Calculated properties

Ir_n (n = 6) on an α-cristobalite SiO2(101) slab carrying 4.9 surface NH2 groups/nm², lowest heaped or upright form
functional: r2SCAN+rVV10
remark: may include a change of the surface itself; the surface is metastable, as it has a lower form
shortest Ir-Ir distance within the cluster: 2.34 Å
shortest distance to a surface N atom: 2.16 Å
net Bader charge on the cluster: -0.33 e
net Hirshfeld spin moment on the cluster: 5.5 μB
adhesion energy against the free cluster frozen in this shape (positive if bound): 3.30 eV

Ir_6 cluster on TiN(111) with O at 100% of the next-layer N sites, lowest heaped or upright form
functional: r2SCAN+rVV10
remark: an idealized termination
shortest Ir-Ir distance within the cluster: 2.36 Å
shortest distance to a surface O atom: 2.04 Å
net Bader charge on the cluster: 1.25 e
net Hirshfeld spin moment on the cluster: 5.6 μB
adhesion energy against the free cluster frozen in this shape (positive if bound): 4.08 eV

cluster of 2 Ir atoms on Si(100)-(2×1) whose dimers each bear one NH2 group and one H atom, with the NH2 groups confined to one side of the row, lowest form found, including any reaction with the surface
functional: r2SCAN+rVV10
remark: an atom lies within the surface; it reacts with the surface, and a lower structure may well be missing
shortest Ir-Ir distance within the cluster: 2.71 Å
shortest distance to a surface Si atom: 2.21 Å
net Hirshfeld spin moment on the cluster: 0.0 μB
adhesion energy against the free cluster frozen in this shape (positive if bound): 9.85 eV

a 4-atom Ir cluster on hydroxylated α-Al2O3(0001), with 15.3 bridging OH per nm², lowest heaped or upright form
functional: r2SCAN+rVV10
shortest Ir-Ir distance within the cluster: 2.31 Å
shortest distance to a surface O atom: 2.17 Å
net Bader charge on the cluster: -0.16 e
net Hirshfeld spin moment on the cluster: 5.8 μB
adhesion energy against the free cluster frozen in this shape (positive if bound): 2.74 eV

monolayer MoTe2 with an adsorbed Ir_5 cluster, lowest flat-lying form
functional: r2SCAN+rVV10
remark: the flat form isn't level
shortest Ir-Ir distance within the cluster: 2.45 Å
shortest distance to a surface Te atom: 2.46 Å
net Bader charge on the cluster: -1.35 e
net Hirshfeld spin moment on the cluster: 2.9 μB
adhesion energy against the free cluster frozen in this shape (positive if bound): 7.04 eV